Calculated properties

| Crystal | Space group | Method | Result |
|---|---|---|---|
| hexagonal TbHCl2 | P6_3/mmc, No. 194 | rev-vdW-DF2 | density 4.89 g/cm^3; E_hull (compound itself excluded from the hull) -38 meV atom⁻¹ |
| trigonal Sn2Rb3HO3 | P-3m1, No. 164 | HSE06 | computed minimum vertical gap between the valence and conduction bands 2.54 eV |